At the r²SCAN on r²SCAN+rVV10 geometries level, a surface W atom (bonded to 10 W, and to Cl of the adsorbate; level with the adsorbate-free surface's top heavy atom; one of 6 alike) beside intact adsorbed MoCl5 on clean (110) surface of tungsten (0.88 nm⁻² coverage) (remark: may be in another magnetic state; at best metastable, as a reacted form is lower) shows a Bader effective charge of tungsten in the ground state of 0.10 e, a Bader charge of W with the core hole (hole charge included) of -0.47 e and a highest minus lowest initial-state W 4f7/2 core-level shift (CLS) among like atoms of 0.23 eV.